compound  space group  functional  bulk modulus [GPa]
B2 iron rhodium  Pm-3m  r2SCAN  216